Task: estimate the r²SCAN+rVV10 result for Cs4P2Se9 (C2/c, #15).
Answer: mass density 4.17 g/cm^3, E_compound − E_competing phases -7 meV atom⁻¹ and cohesive energy per atom 3.14 eV/atom